[r²SCAN] Sc3MoN4 (space group I-43m, #217), (100) facet: ionisation energy = 2.88 eV
[r²SCAN] Li2EuSiSe4 (space group I-42m, #121): largest site-resolved magnetic moment = 6.92 μB, μ_0M_s = 0.00 T, ferromagnetic stabilization energy relative to the lowest competing magnetic order = -1 meV per magnetic atom
[r²SCAN] Nb3C (space group Pmmn, #59), (210) facet: workfunction = 3.94 eV
[r²SCAN] cubic Hf3N4 (space group I-43d, #220), (110) facet: surface energy γ = 2.37 J m-2
[r²SCAN] Cd4BeTe5 (space group I-4, #82), (310) facet: surface energy γ = 0.38 J m-2
[r²SCAN] SrSc2F8 (space group C2/m, #12), (111) facet: surface energy γ = 0.59 J m-2
[r²SCAN] GaAl3As4 (space group P-43m): electronic contribution to the dielectric constant from r2SCAN = 8.90
[r2SCAN+rVV10] HgAu2SnS4 (space group I-42m, #121): maximum phonon frequency ω_max at the Gamma point (no NAC) = 319 cm-1, bulk modulus K under hydrostatic loading = 70 GPa
[r2SCAN+U, with HSE06's ε∞] Ga2V4O11 (space group P-1, #2): εs = 24.1
[HSE06] rhombohedral Al4C3 (space group R-3m, #166): electronic contribution to the dielectric constant = 7.03, lowest optical phonon frequency at Γ = 178 cm-1, highest Γ-point phonon frequency including LO–TO splitting = 891 cm-1
[r²SCAN] CuMg2InS4 (space group Pmn21): net magnetic moment μ = 0.00 μ_B/atom
[PBEsol-1/2] Be2GeSiP4 (space group I-4): difference between the minimum direct gap and the fundamental gap in PBEsol-1/2 = 0.69 eV
[r²SCAN] Ni6SiAs (space group P4/mmm, #123): compression modulus = 221 GPa
[r²SCAN] AgCu2SbS4 (space group Pmn21, #31): mean atomic volume = 20.9 Å3/atom
[anisotropic Eliashberg theory in r2SCAN] Zr8C3N4 (space group R-3m, #166): Tc (anisotropic Eliashberg, r2SCAN) = 0.0 K
[optB86b-vdW] Hf3Te2 (space group I4/mmm, #139): net magnetic moment μ = 0.00 μ_B/atom
[HSE06] dolomite-type BaTi(BO3)2 (space group R-3): largest principal value of the lattice thermal conductivity tensor at 300 K (HSE06) = 4.20 W/(m K)
[HSE06] rutile FeF2: ΔEf = -2.60 eV atom⁻¹ [experiment: formation enthalpy -711.3 kJ/mol, or -2.457 eV/atom (298 K)]
[r²SCAN] Y2NiZnSi2 (space group P-6m2, #187): compression modulus = 97 GPa
[r²SCAN] Sc2ZrN2 (space group Immm, #71): ΔEf = -1.68 eV atom⁻¹
[r2SCAN+rVV10] Zn4SeS3 (space group P-43m, #215), (110) facet: surface energy γ = 0.65 J m-2
[HSE06] CuCd2GaS4 (space group I-4, #82): mean atomic volume = 22.0 Å3/atom
[r²SCAN] NbSiSb (space group P4/nmm, #129): ΔEf = -0.46 eV atom⁻¹
[r²SCAN] Ta3Mo (space group Immm): ΔEf = -0.12 eV atom⁻¹
[HSE06] Ti3SnO8 (space group Immm): calculated smallest direct gap = 3.38 eV
[r²SCAN] MnRhZn6 (space group P4/mmm, #123), (110) facet: surface energy γ = 1.43 J m-2
[r2SCAN+rVV10] Sr2CuGaO3S (space group P4/nmm, #129): net magnetic moment μ = 0.00 μ_B/atom
[r²SCAN] Fe2Al9 (space group P21/c), (10-2) surface: workfunction = 4.13 eV
[r²SCAN] MgSc2O4 (space group Fd-3m, #227): highest principal lattice thermal conductivity (LTC) at 600 K from an r2SCAN phonon BTE calculation = 10.25 W/(m K)
[r²SCAN] Ba3InN (space group P4/mbm, #127): density = 5.12 g/cm3, energy relative to competing phases = 84 meV atom⁻¹, cohesive energy (E_coh) = 3.18 eV atom⁻¹, electronic DOS g(EF) = 0.49 per eV per atom
[strained cells' levels (r2SCAN, without spin-orbit coupling)] In3AsSe3 (space group Cm, #8): electron DP constant = 3.5 eV
[HSEsol] Zn3Al2Te6 (space group C2): calculated smallest direct gap = 2.29 eV, calculated band gap in the presence of spin-orbit coupling = 2.01 eV, density = 5.26 g/cm3, energy relative to competing phases = 11 meV atom⁻¹